Simulation summary

r²SCAN+rVV10 gives Sn<sub>3</sub>NaSe<sub>4</sub>(100) (I4/mmm, No. 139) a surface formation energy of 0.32 J/m^2.
the study of adsorption in HSE06 (starting from r²SCAN+rVV10's structures) gives the (001) surface of Ag2MgSiTe4 (I-42m) an E<sub>ad</sub> of H using HSE06 of 1.06 eV.
DD-RSH-CAM with spin-orbit coupling gives ordered Hg<sub>0.75</sub>Zn<sub>0.25</sub>S (P-43m, No. 215) a theoretical energy by which the lowest direct gap exceeds the band gap with the DD-RSH-CAM functional of 0.00 eV.
DFT-r2SCAN gives Ti<sub>2</sub>NF<sub>2</sub> MXene a crystal density of 4.36 g/cm^3, a cohesive energy per atom of 5.90 eV/atom and a density of states at the Fermi level of 0.261 per eV per atom.